DFT results

AuCuZr (P-6m2), (11-20) facet, 11.2 Å thin film / r2SCAN+SOC / work function: 4.32 eV
AlGe3Pt4Sr2 (P-4m2), neutral Pt vacancy (VPt) (site 1 of 3), vs. pure elements, 30 atoms/cell / DFT-PBEsol / formation enthalpy: 1.27 eV
PtTaZn2 (P4mm), Mn substitutional on Ta (MnTa), 1 out of 8 / DFT-r2SCAN / a: 2.852 Å / c lattice constant: 7.321 Å / mean distance between the dopant and its 12 nearest neighbours: 2.789 Å / atomic volume change ΔΩ/Ω0: -0.429 %
MgSe3SiTeTl2 (Cm) / DFT-PBEsol / electron effective mass m*: 0.28 mₑ
AuHfPt2 (P4/mmm) / DFT-r2SCAN / heat of formation: -0.88 eV/atom
Pd6SbSc (P4/mmm), neutral O interstitial (O_i), vs. pure elements, 32 atoms/cell / r2SCAN+D3(BJ)-ATM / formation enthalpy: 0.13 eV
Ta5Nb3C8 (P4/mmm), neutral C vacancy (site 4 of 4), 32-atom cell, from the pure elements / DFT-PBEsol (remark: doubtful) / formation enthalpy: 0.62 eV
AgCa2In (Fm-3m), (110) facet, 5.3 Å thin film / v2-sregTM (remark: doubtful) / D(E) averaged from about 0.2 eV below to about 0.2 eV above EF: 0.525 states/eV per atom
In2NiY (Cmcm) / MACE-MPA-0 (machine-learned potential) / heat of formation: -0.45 eV/atom
Ge5Sn (P21), neutral Ge self-interstitial (Ge_i), in the tin-rich limit, using a cell of 24 atoms / DFT-PBEsol / formation enthalpy: 1.61 eV
I4MoOTl (C2), nanosheet, 2L / r2SCAN+rVV10 (remark: not the ground state) / CBM depth below vacuum: 5.19 eV
InSc7 (Fm-3m) / rMS-RPBEl / D(E) averaged from about 0.4 eV below to about 0.4 eV above EF: 1.439 states/eV per atom
gittinsite (CaO7Si2Zr), Sb substitutional on Si (SbSi), 1 out of 6 / DFT-HSE06 / substitution energy: 6.90 eV
Mn3Sn (P63/mmc), (10-10) surface, 9.3 Å film / DFT-HSE06 / magnetization M: 2.72 Bohr magnetons per atom
CoGaMnRu (F-43m), (110) facet, 4.1 Å thin film / DFT-HSE06 (remark: doubtful: it includes the strain energy of another functional's geometry) / surface energy γ: 1.22 J/m²
ordered Zr0.25Ti1.75C (Pm), neutral C vacancy (VC) (site 3 of 3), cell size N_atoms = 36 / DFT-PBEsol / D(E) averaged from about 0.4 eV below to about 0.4 eV above EF: 0.720 states/eV per atom
Au3Ga4SbSr2 (C222) / DFT (LDA) / D(E) averaged from about 0.4 eV below to about 0.4 eV above EF: 0.373 states/eV per atom
F4KMoNaO2 (P4/nmm), (100) facet, 9.0 Å thin film / DFT-HSE06 / surface energy γ: 0.20 J/m²
ordered W0.2Mo0.8S0.8Se1.2 (Cm), nanosheet, number of layers: 1 / HSE06+D3(BJ) (remark: doubtful) / CBM depth below vacuum: 3.96 eV
N6ScY2Zr3 (C2/m), neutral Zr antisite on the Y site (ZrY), vs. pure elements, 36 atoms/cell / DFT-r2SCAN / formation enthalpy: 0.15 eV
AgIn2NaTe4 (I-4), neutral Ag antisite on the In site (AgIn) (site 2 of 2), cell size N_atoms = 32 / DFT-HSE06 (remark: doubtful) / net spin magnetisation per cell: 0.250 μB / largest atomic spin magnetic moment: 0.041 μB
Na2ThAg2Se4 (C2/m), Pb substituting for Na, 1 in 8 / mBEEF / calculated maximum gap around the Fermi energy: 1.527 eV / calculated E_LUMO − E_HOMO: 0.000 eV
GeSe3Ti (R-3), nanosheet, number of layers: 1 / DFT (LDA) / work function: 4.93 eV
Sr4Pb4Si3Ge (Pm) / MACE-MPA-0 (machine-learned potential) / Voigt–Reuss–Hill shear modulus: 11.52 GPa / Hill Young's modulus EH: 31.47 GPa / highest zone-center phonon frequency of the computed cell: 186.9 cm⁻¹ / ΔE_mix vs. Pnma SrPbSi and Pnma SrPbGe: -0.727 meV/atom / Voigt-Reuss-Hill Poisson ratio ν_VRH: 0.366 / polycrystalline longitudinal sound velocity: 2.923 km s⁻¹
ScNi2Ge3 (Fmmm) / DFT-HSE06 / D(E) averaged from about 0.4 eV below to about 0.4 eV above EF: 0.377 states/eV per atom
GaNSr (P4/nmm), (100) facet, 3.8 Å thin film / DFT-PBEsol / CBM depth below vacuum: 1.66 eV
Nb5Mo4Cu (P4/mmm) / DFT-PBEsol (remark: without LO-TO splitting) / highest optical phonon frequency at Γ: 257 cm⁻¹
NbO2 (P-1) / vdW-DF2 (remark: doubtful: it includes the strain energy of another functional's geometry) / heat of formation: -2.83 eV/atom [measured: Nb2O4 (I41/a): formation enthalpy -387.8 kcal/mol, or -2.803 eV/atom (298 K)]
CdMgO3Zn (C2/m), Ca substitutional on Mg (CaMg), 1 out of 6 / DFT-PBEsol / substitution energy: -0.74 eV
Co7IrNi2 (C2/m), (100) facet, 12.5 Å thin film / DFT-HSE06 / D(E) averaged from about 0.2 eV below to about 0.2 eV above EF: 0.302 states/eV per atom / spin polarization near the Fermi level: -8.51 % / largest atomic spin magnetic moment: 2.188 μB
ordered NbPd2In0.5Ga0.5 (Pmmm) / r2SCAN+SOC / D(E) averaged from about 0.4 eV below to about 0.4 eV above EF: 0.617 states/eV per atom
InPd (Pm-3m), Al substitutional on In (AlIn), 1 out of 16 / DFT-PBEsol / D(E) averaged from about 0.4 eV below to about 0.4 eV above EF: 0.344 states/eV per atom